Computed values

r²SCAN+rVV10 run on TcVO6 (C2) finished: E_form = -1.8 eV atom⁻¹
an optimally tuned hybrid (PBE-based, with a spin-orbit correction) run on Ba2P7I (P21/m) finished: calculated energy difference ΔEg between the smallest direct and fundamental band gaps using the optimally tuned (OT) hybrid = 0.25 eV
hybrid DFT (HSE06) run on VPbO3Br (Pca21) finished: calculated direct band gap = 2.41 eV
r²SCAN+rVV10 run on TaKN2 (P4/nmm) finished: crystallographic density Dx = 6.15 g/cm3, formation energy with respect to competing phases = 91 meV atom⁻¹, atomization energy per atom = 5.76 eV atom⁻¹